First-principles data

- Y3AlO6 (R-3), (21-34) surface, ending in Y2O3 over YO3, from the bulk band edges: HSE06 ionization potential (IP) 6.09 eV